Simulation summary

Sc2BiSe (R-3m)
functional: the Boltzmann equation for a metal (on r2SCAN's electron-phonon coupling, with PBEsol's spin-orbit correction)
mean free path of electrons at 300 K in r2SCAN, with any correction for spin-orbit coupling: 3.8 nm
phonon-limited resistivity at 300 K: 48.54 μΩ cm
resistivity at 300 K of a square wire 8 nm wide in r2SCAN, with any correction for spin-orbit coupling: 60.4 μΩ cm
Drude lifetime of the electrons at 300 K in r2SCAN, with any correction for spin-orbit coupling: 7.9 fs
ratio of the highest to the lowest resistivity by direction in r2SCAN, with any correction for spin-orbit coupling: 1.66
phonon-limited resistivity at 300 K along the best direction in r2SCAN, with any correction for spin-orbit coupling: 42.13 μΩ cm

MgPt7 (Fm-3m)
functional: the Boltzmann equation for a metal (on r2SCAN's electron-phonon coupling, with PBEsol's spin-orbit correction)
mean free path of electrons at 300 K in r2SCAN, with any correction for spin-orbit coupling: 5.4 nm
phonon-limited resistivity at 300 K: 16.64 μΩ cm
resistivity at 300 K of a square wire 8 nm wide in r2SCAN, with any correction for spin-orbit coupling: 26.6 μΩ cm
Drude lifetime of the electrons at 300 K in r2SCAN, with any correction for spin-orbit coupling: 9.1 fs
ratio of the highest to the lowest resistivity by direction in r2SCAN, with any correction for spin-orbit coupling: 1.00
phonon-limited resistivity at 300 K along the best direction in r2SCAN, with any correction for spin-orbit coupling: 16.64 μΩ cm

antiperovskite Sc3AlN
functional: phonons alone in r2SCAN, at 300 K
mean free path of electrons at 300 K in r2SCAN, with any correction for spin-orbit coupling: 8.8 nm
phonon-limited resistivity at 300 K in r2SCAN, with any correction for spin-orbit coupling: 22.53 μΩ cm

W3Al2Si4 (C2)
functional: the Boltzmann equation for a metal (on r2SCAN's electron-phonon coupling, with PBEsol's spin-orbit correction)
mean free path of electrons at 300 K in r2SCAN, with any correction for spin-orbit coupling: 6.0 nm
phonon-limited resistivity at 300 K: 49.44 μΩ cm
resistivity at 300 K of a square wire 8 nm wide in r2SCAN, with any correction for spin-orbit coupling: 39.4 μΩ cm
Drude lifetime of the electrons at 300 K in r2SCAN, with any correction for spin-orbit coupling: 13.3 fs
ratio of the highest to the lowest resistivity by direction in r2SCAN, with any correction for spin-orbit coupling: 3.01
phonon-limited resistivity at 300 K along the best direction in r2SCAN, with any correction for spin-orbit coupling: 29.27 μΩ cm

Y3Se2S2 (C2/m)
functional: phonons alone in r2SCAN, at 300 K
mean free path of electrons at 300 K in r2SCAN, with any correction for spin-orbit coupling: 8.6 nm
phonon-limited resistivity at 300 K in r2SCAN, with any correction for spin-orbit coupling: 38.42 μΩ cm

La2Pd2In (P4/mbm)
functional: phonons alone in r2SCAN, at 300 K
mean free path of electrons at 300 K in r2SCAN, with any correction for spin-orbit coupling: 3.6 nm
phonon-limited resistivity at 300 K: 56.69 μΩ cm

Hf3GaC (Cmcm)
functional: the Boltzmann equation for a metal (on r2SCAN's electron-phonon coupling, with PBEsol's spin-orbit correction)
mean free path of electrons at 300 K in r2SCAN, with any correction for spin-orbit coupling: 5.1 nm
phonon-limited resistivity at 300 K in r2SCAN, with any correction for spin-orbit coupling: 28.92 μΩ cm
resistivity at 300 K of a square wire 8 nm wide in r2SCAN, with any correction for spin-orbit coupling: 20.4 μΩ cm
Drude lifetime of the electrons at 300 K in r2SCAN, with any correction for spin-orbit coupling: 9.7 fs
ratio of the highest to the lowest resistivity by direction: 3.62
phonon-limited resistivity at 300 K along the best direction: 15.37 μΩ cm

Zr3SiO (Cmcm)
functional: phonons alone in r2SCAN, at 300 K
mean free path of electrons at 300 K in r2SCAN, with any correction for spin-orbit coupling: 8.4 nm
phonon-limited resistivity at 300 K: 33.82 μΩ cm

HfWSi (Pnma)
functional: the Boltzmann equation for a metal (on r2SCAN's electron-phonon coupling, with PBEsol's spin-orbit correction)
mean free path of electrons at 300 K in r2SCAN, with any correction for spin-orbit coupling: 6.8 nm
phonon-limited resistivity at 300 K: 42.44 μΩ cm
resistivity at 300 K of a square wire 8 nm wide in r2SCAN, with any correction for spin-orbit coupling: 59.5 μΩ cm
Drude lifetime of the electrons at 300 K in r2SCAN, with any correction for spin-orbit coupling: 15.4 fs
ratio of the highest to the lowest resistivity by direction in r2SCAN, with any correction for spin-orbit coupling: 1.66
phonon-limited resistivity at 300 K along the best direction in r2SCAN, with any correction for spin-orbit coupling: 34.62 μΩ cm

LuZr2N3 (Immm)
functional: the Boltzmann equation for a metal (on r2SCAN's electron-phonon coupling, with PBEsol's spin-orbit correction)
mean free path of electrons at 300 K in r2SCAN, with any correction for spin-orbit coupling: 6.6 nm
phonon-limited resistivity at 300 K: 15.64 μΩ cm
resistivity at 300 K of a square wire 8 nm wide in r2SCAN, with any correction for spin-orbit coupling: 23.0 μΩ cm
Drude lifetime of the electrons at 300 K in r2SCAN, with any correction for spin-orbit coupling: 6.7 fs
ratio of the highest to the lowest resistivity by direction in r2SCAN, with any correction for spin-orbit coupling: 1.35
phonon-limited resistivity at 300 K along the best direction in r2SCAN, with any correction for spin-orbit coupling: 14.15 μΩ cm

Ru2SiB2 (I4/mmm)
functional: phonons alone in r2SCAN, at 300 K
mean free path of electrons at 300 K in r2SCAN, with any correction for spin-orbit coupling: 14.3 nm
phonon-limited resistivity at 300 K: 46.17 μΩ cm

Ba2PtIn3 (Cm)
functional: the Boltzmann equation for a metal (on r2SCAN's electron-phonon coupling, with PBEsol's spin-orbit correction)
mean free path of electrons at 300 K in r2SCAN, with any correction for spin-orbit coupling: 8.4 nm
phonon-limited resistivity at 300 K in r2SCAN, with any correction for spin-orbit coupling: 57.39 μΩ cm
resistivity at 300 K of a square wire 8 nm wide in r2SCAN, with any correction for spin-orbit coupling: 57.1 μΩ cm
Drude lifetime of the electrons at 300 K in r2SCAN, with any correction for spin-orbit coupling: 13.8 fs
ratio of the highest to the lowest resistivity by direction: 4.20
phonon-limited resistivity at 300 K along the best direction: 36.94 μΩ cm